Calculated properties

Compound	System	Theory	Remark	Short lattice constant of the pseudocubic cell [Å]	Second-longest pseudocubic lattice parameter [Å]	Largest of the three pseudocubic cell lengths [Å]
Mn-doped antipolar orthorhombic Pbca ZrO$_{2}$ with 6.25% Mn on the cation sites and 3.12% charge-compensating O vacancies on the O sites	fully relaxed, single Zr$_{30}$Mn$_{2}$O$_{62}$ SQS	r2SCAN	not checked against measurements	5.038	5.121	5.264
P21/c HfO$_{2}$ with 6.25% of the cations replaced by Sc, charge-balanced by O vacancies at 1.56% site concentration	epitaxial constraint: polar phase (001), biaxial strain -1%, orientation of lowest energy for this phase, 1 SQS, Hf$_{30}$Sc$_{2}$O$_{63}$	r2SCAN	not checked against measurements	4.980	5.188	5.319
12.5 cat.% Al + 6.25 cat.% Ge co-doped tetragonal HfO$_{2}$ (P42/nmc) with compensating O vacancies on 3.12% of O sites	fully relaxed, single Hf$_{26}$Al$_{4}$Ge$_{2}$O$_{62}$ SQS	PBEsol	not checked against measurements; the tetragonal cell is distorted, and is tetragonal only on average	5.002	5.023	5.141
tetragonal HfO$_{2}$:Ce (P42/nmc, Ce at 6.25% of cations)	epitaxial constraint: polar phase (001), biaxial strain 0%, orientation of lowest energy for this phase, 1 SQS, Hf$_{30}$Ce$_{2}$O$_{64}$	r2SCAN	not checked against measurements; the tetragonal cell is distorted, and is tetragonal only on average	5.058	5.116	5.268
Hf$_{0.5}$Zr$_{0.5}$O$_{2}$ in the tetragonal P42/nmc phase with 3.12% germanium and 3.12% titanium substitution on the cation sublattice	fully relaxed, single Hf$_{15}$Zr$_{15}$GeTiO$_{64}$ SQS	HSE06	not checked against measurements; the tetragonal cell is distorted, and is tetragonal only on average	5.059	5.066	5.212
polar orthorhombic (Pca21) ZrO$_{2}$ with Al on 6.25% of the cation sites and compensating vacancies on 1.56% of the O sites	epitaxial constraint: polar phase (111), biaxial strain 0%, orientation of lowest energy for this phase, 1 SQS, Zr$_{30}$Al$_{2}$O$_{63}$	r²SCAN+rVV10	not checked against measurements	5.045	5.059	5.264
tetragonal (P42/nmc) HfO2 with Zr on 25% of the cation sites, with the dopants filling adjacent cation planes in turn, normal to the polar phase's a axis	stress-free, Hf24Zr8O64 cell	r²SCAN+rVV10	-	5.055	5.055	5.184
tetragonal P42/nmc HfO$_{2}$ containing 50 substitutional Zr atoms per 100 cation sites (dopants successively filling adjacent cation sheets normal to the polar phase's [100] direction)	fully relaxed Hf$_{16}$Zr$_{16}$O$_{64}$ supercell	HSE06	-	5.066	5.066	5.194
oxygen-deficient antipolar Pbca Hf$_{0.5}$Zr$_{0.5}$O$_{2}$ with cation fractions of 6.25% Ga and 6.25% Sc compensated by vacancies at 3.12% of the oxygen positions	fully relaxed, single Hf$_{14}$Zr$_{14}$Ga$_{2}$Sc$_{2}$O$_{62}$ SQS	PBEsol	not checked against measurements	5.015	5.052	5.189
Sr-doped antipolar orthorhombic Pbca ZrO$_{2}$ with 9.38% Sr on the cation sites and 4.69% charge-compensating O vacancies on the O sites	fully relaxed, single Zr$_{29}$Sr$_{3}$O$_{61}$ SQS	r2SCAN	not checked against measurements	5.083	5.188	5.305
HfO$_{2}$ in the tetragonal P42/nmc phase with 12.5% gallium and 12.5% tantalum substitution on the cation sublattice	fully relaxed, single Hf$_{24}$Ga$_{4}$Ta$_{4}$O$_{64}$ SQS	r2SCAN	not checked against measurements; the tetragonal cell is distorted, and is tetragonal only on average	5.015	5.027	5.309
antipolar orthorhombic (Pbca) Hf0.5Zr0.5O2 with Si on 6.25% of the cation sites	clamped to the polar phase's (111) plane at -3% biaxial strain, in its own lowest orientation, one quasi-random Hf15Zr15Si2O64 cell	LDA	not checked against measurements	4.902	4.951	5.123